Task: estimate the r²SCAN result for A15 V3Pd.
Answer: formation energy from the elements -0.15 eV atom⁻¹

Task: estimate the r²SCAN result for NaRhF6 (R-3, rhombohedral).
Answer: near-Fermi-level density of states (DOS, window half-width ≈ 0.2 eV) 0.687 states/eV per atom, degree of spin polarisation around EF -100 % and largest on-site spin moment 1.231 Bohr magnetons

Q: What does r²SCAN give for Nb3Sb2 (R-3m, rhombohedral) (at a pressure of 2 GPa)?
A: The near-Fermi-level density of states (DOS, window half-width ≈ 0.2 eV) is 0.652 states/eV per atom.

Task: estimate the PBEsol result for Ni3AlGa2 (P4/mmm, tetragonal) (at a pressure of 2.5 GPa).
Answer: near-Fermi-level density of states (DOS, window half-width ≈ 0.2 eV) 0.428 states/eV per atom

Task: estimate the PBEsol result for Zr2FeRh (P4/mmm, tetragonal).
Answer: volume per atom 16.4 Å³ per atom

Q: What does PBEsol give for Mg2Zr3O8 (C2/m) (remark: doubtful)?
A: The average electron effective mass is 1.27 m₀.

Q: What does DD-PBE0 give for C28H30O2S2 (P-1) (at 3 GPa)?
A: The theoretical Eg (direct) is 2.090 eV.

Q: What does PBEsol give for CrCo4Ga3 (P4/mmm, tetragonal) (at a pressure of 4 GPa)?
A: The volume per atom is 11.2 Å³ per atom.

Q: What does PBEsol give for Ba3AlO4F (I4/mcm, tetragonal)?
A: The volume per atom is 16.5 Å³ per atom.

Q: What does PET-OMat-S (machine-learned potential) give for Al2Co3 (R-3m, rhombohedral)?
A: The lowest zone-center optical phonon frequency (negative if imaginary) is 184.7 cm⁻¹.

Q: What does PBEsol give for Al5Ga3P4As4 (P1, triclinic) (uniaxial strain ε = -4.5% along [100])?
A: The near-Fermi-level density of states (DOS, window half-width ≈ 0.4 eV) is 0.240 states/eV per atom, the strain energy per atom is 3.249 meV atom⁻¹ and the stress along the uniaxial loading direction (positive for tension) is -0.416 GPa.

Task: estimate the PET-OMat-S+D3(BJ) (machine-learned potential) result for CSe2 (Cmce, orthorhombic) (remark: doubtful: it relaxed to a cell whose proportions differ from the given one's by over 8%).
Answer: formation energy from the elements 0.73 eV atom⁻¹